Computed values

According to r2SCAN, tetragonal ErAu$_2$ (I4/mmm) has a formation energy per atom of -0.97 eV per atom.